Crystal, Symmetry, Functional, Result
GaNaO2, "I-42d, tetragonal", r2SCAN+rVV10, formation energy per atom -2.08 eV per atom
NiSb2Zr6, "P-62m, hexagonal", DFT (r2SCAN), formation energy per atom -0.65 eV per atom
BeF6Th, "I-4, tetragonal", DFT (r2SCAN), cell volume per atom 15.5 Å^3/atom
Ba3Nb4O12, "Im-3m, cubic", DFT (r2SCAN), ρ 6.09 g/cm^3; energy above the convex hull of competing phases 11 meV atom⁻¹; E_coh 6.58 eV per atom; DOS at the Fermi level 0.19 per eV per atom
BaO4Ru, "P2_1, monoclinic", DFT (r2SCAN), degree of spin polarisation of a current flowing in the best direction 0.0 %; largest altermagnetic splitting between spin-up and spin-down bands 0.00 eV; average altermagnetic (AM) splitting of opposite-spin bands 0.000 eV; altermagnetic (AM) stabilisation energy ΔE = min(E_non-AM) − min(EAM) -10.9 meV per magnetic atom
Cl3PSr3, "Pm-3m, cubic", G0W0 from r2SCAN, "minimum direct band gap Eg (G0W0 on r2SCAN) 3.44 eV; energy difference between the lowest direct and fundamental quasiparticle gaps (G₀W₀, r²SCAN starting point) 0.00 eV"
AgHgRbTe2, "Cccm, orthorhombic", HSEsol, calculated minimum direct band gap 1.33 eV; ρ 6.75 g/cm^3; energy above the convex hull of competing phases 15 meV atom⁻¹
Ca3Ir2, "P4_132, cubic", DFT (r2SCAN), magnetization M 0.17 Bohr magnetons per atom